HSE06 run on CrZn₄ intermetallic (I4/m), (110) slab, d_slab = 8.4 Å finished: magnetization M = 0.8 μB/atom
PBEsol run on Rh₃CoGa₄ intermetallic (P4/mmm) finished: unit-cell edge length a = 2.970 Å, c-axis lattice parameter = 11.75 Å
LDA run on ordered Hf₀.₂₅Zr₀.₂₅Ti₀.₅N (P4mm), (110) slab, d_slab = 4.4 Å (remark: doubtful: it includes the strain energy of another functional's geometry) finished: specific surface energy = 1.9 J/m2
PBEsol run on Cs6KNaS4 (I-42m) finished: cell volume per atom = 40 Å^3/atom
HSE06 run on scandium gallium oxide Sc₃GaO₆ (Cmc2₁), neutral missing Ga atom (v_Ga), 40-atom supercell, referenced to the pure elements finished: defect formation enthalpy ΔHf = 8.9 eV
r2SCAN run on TiAuZnGa intermetallic (P1̄) finished: unit-cell edge length a = 3.891 Å, length of lattice vector b = 3.917 Å, c-axis lattice parameter = 4.102 Å, mass density = 10.09 g/cm^3, mean nearest-neighbour distance = 2.760 Å, mean nearest-neighbour (NN) distance of gallium for a coordination number of 12 = 2.808 Å
PBEsol run on Pt₂AgZn₂ intermetallic (P4/mbm), (100) slab, d_slab = 3.7 Å finished: specific surface energy = 1.6 J/m2
SevenNet-0 (machine-learned potential) run on SrBeAsH (P3m1) (remark: without LO-TO splitting) finished: ω_max(Γ) = 1219 cm⁻¹
LDA run on Ta₂CrFe₃ intermetallic (R3̄m) finished: average DOS within approximately ±0.4 eV of the Fermi level = 1.350 states/eV per atom, DOS spin polarization near EF = -2.75 %, highest spin moment of any atom = 0.121 Bohr magnetons
r²SCAN+rVV10 run on YNi4GaAl2 (R-3m), (10-10) surface, 3.5 Å film finished: average DOS within approximately ±0.2 eV of the Fermi level = 0.675 states/eV per atom
PBEsol+DMFT run on RhCoPt2 (R-3m) finished: maximum long-time d-shell magnetic moment in the paramagnetic phase = 1.149 Bohr magnetons, largest equal-time local magnetic moment of any d shell = 1.719 Bohr magnetons, quasiparticle mass renormalisation = 2.051
MS-B86bl run on Au3In3BiSb2 (P3m1), (11-20) surface, 9.3 Å film (remark: doubtful) finished: average DOS within approximately ±0.2 eV of the Fermi level = 0.378 states/eV per atom
HSE06 run on cesium gold fluoride CsAuF₄ (C2/m), Au-site Mg (Mg_Au) (site 2 of 2), 1-in-4 replacement finished: theoretical largest energy gap near the Fermi level = 4.309 eV, theoretical E_gap (HOMO-LUMO) = 0.252 eV, total spin moment per cell = 1 Bohr magnetons, highest spin moment of any atom = 0.244 Bohr magnetons
PBEsol run on La₃Pd intermetallic, (100)-oriented slab, t ≈ 7 Å, outermost La atoms replaced with Y finished: mean nearest-neighbour distance = 2.834 Å, vertical distance between the top and bottom atoms = 6.138 Å, first-neighbor distance from a substitutional site to the film's host atoms = 2.716 Å
PBEsol run on Au₄GeBi₂ (P2₁/m) finished: average DOS within approximately ±0.4 eV of the Fermi level = 0.400 states/eV per atom
PBEsol run on rhombohedral BiAlO₃, Al-site Te (Te_Al), 1-in-8 replacement finished: substitution energy = 8.8 eV
PBEsol run on ordered Hf₀.₂₅Zr₁.₇₅Au₂In (Amm2) finished: average DOS within approximately ±0.4 eV of the Fermi level = 0.584 states/eV per atom, GH = 61.95 GPa, Hill-averaged Young's modulus = 162.2 GPa, maximum zone-centre vibrational frequency of the computational cell = 213.0 cm⁻¹, alloy formation enthalpy from the P42/mnm parent compounds Hf₂Au₂In and Zr₂Au₂In = 0.097 meV/atom, Poisson's ratio from the Hill-averaged bulk and shear moduli = 0.309
B1WC run on RbHS (P21/m), neutral H vacancy, 36-atom cell finished: theoretical largest energy gap near the Fermi level = 2.659 eV, theoretical E_gap (HOMO-LUMO) = 1.581 eV, total spin moment per cell = 1 Bohr magnetons
r2SCAN run on ordered ZnSi₀.₇₅Ge₀.₂₅O₃ (Cm) (remark: doubtful: the cell and its end members may not have kept one structure) finished: alloy formation enthalpy from the Ibam parent compounds ZnSiO₃ and ZnGeO₃ = -0.503 meV/atom
MS-PBEl run on CaMgCu intermetallic (Pbcm), neutral Ar interstitial defect (Arᵢ), 24-atom supercell, referenced to the pure elements (remark: doubtful: it includes the strain energy of another functional's geometry) finished: defect formation enthalpy ΔHf = 3.8 eV
PBEsol+SOC run on HoOH (F4̄3m) finished: magnetization M = 1.3 μB/atom
LDA run on ordered Sc₀.₂Al₀.₈N (Cm), neutral H interstitial defect (Hᵢ), 50-atom supercell, referenced to the pure elements (remark: doubtful: it includes the strain energy of another functional's geometry) finished: defect formation enthalpy ΔHf = 1.7 eV
r²SCAN+SOC run on scandium silicide Sc₂Si₃ (Fdd2), Sc-site Ta (Ta_Sc), 1-in-12 replacement (remark: doubtful: it includes the strain energy of another functional's geometry) finished: substitution energy = 1.2 eV
rMS-RPBEl run on Ca₂HfIr₃ intermetallic (P6₃/mmc), (101̄0) slab, d_slab = 14.7 Å (remark: doubtful) finished: average DOS within approximately ±0.2 eV of the Fermi level = 0.671 states/eV per atom